Simulation summary

compound	space group	theory	volume [Å³ per atom]
NH4OCN	P4/nmm	r2SCAN+rVV10	9